Computed values

When FeMn2Ni2 (space group C2/m, #12) is calculated with r2SCAN meta-GGA (remark: doubtful: it includes the strain energy of another functional's geometry), the energy of mixing from Mn2Fe3 and Mn2Ni3 in the R-3m structure is -56.99 meV/atom.